First-principles data

| Crystal | Symmetry | System | Method | Remark | Result |
|---|---|---|---|---|---|
| TiAl2 | Cmcm, #63 | neutral Al vacancy defect (next to 8 Al and 4 Ti), calculated in a cell of 36 atoms | PBEsol | - | mean outward relaxation of the nearest neighbours around the defect -0.016 angstrom; maximum atomic displacement in the host lattice 0.084 angstrom |
| MoNi(101) surface | P4/mmm, #123 | 8.6 Å thick film | PBE | doubtful: it includes the strain energy of another functional's geometry | specific surface energy 2.25 J m⁻² |